DFT results

Within r2SCAN, CuPt-ordered InP0.5As0.5 is found to have a formation energy from the elements of -0.4 eV per atom. ZrRhGe (Pnma) was studied in PET-MAD-S 1.6 (machine-learned potential), where its formation energy from the elements equals -1.0 eV per atom. Within HSE06, B2NP (Pmn2_1, No. 31) is found to have a formation energy from the elements of -0.3 eV per atom. Within HSE06, intermetallic Mg2AuSn (P4/mmm, No. 123) (remark: doubtful: it includes the strain energy of another functional's geometry) is found to have a formation energy from the elements of -0.3 eV per atom.